First-principles data

| Compound | System | Method | Remark | Result |
|---|---|---|---|---|
| clean Si(100)-p(2×2) surface with asymmetric dimers | surface Si atom (bonded to 3 Si, and to Pt of the adsorbate; 0.3 Å below the adsorbate-free surface's top heavy atom) beside reacted Pt(MeCp)Me3 (split into C8H13Pt (on Si) and CH3 (on Si)), surface concentration Γ = 0.85 nm⁻² | r2SCAN ΔSCF on r2SCAN+rVV10 geometries | its lab check passed, but had no case like this; other products may be lower | Si 2p3/2 core-level binding energy (CLBE, from the surface's pre-adsorption vacuum level, aligned to one measured peak) 104.80 eV; Si 2p3/2 BE shift from the substrate signal 0.56 eV; ΔBE_initial(Si 2p3/2) vs. substrate peak 0.64 eV; final-state term of ΔE_B(Si 2p3/2) relative to the substrate peak -0.08 eV |
| α-cristobalite SiO2(101) with 4.9 single silanols per nm² | Si atom (in C2H7OSi; bonded to O and 2 C, and to O of the surface) of the adsorbed product of the step O-SiMe2(NMe2)* + H2O → O-SiMe2(OH)* + HNMe2 (earlier: SiMe2(NMe2)2 binds at O-H and loses NMe2 as HNMe2), coverage 0.61 per nm² | HSE06 ΔSCF on r2SCAN+rVV10 geometries | its lab check passed, but had no case like this; the product may have lower forms | Si 2p3/2 core-level binding energy (CLBE, from the surface's pre-adsorption vacuum level, aligned to one measured peak) 107.28 eV; Si 2p3/2 BE shift from the substrate signal -1.41 eV |